Calculated properties

r2SCAN+rVV10 predicts that WCl5 adsorbed on Ge(100)-(2×1), with one Cl on each dimer atom (coverage 0.78 per nm², intact) has a length of the shortest adsorbate-to-surface W-Cl bond of 2.63 Å and a largest change in W–Cl bond distance upon adsorption of 0.057 Å.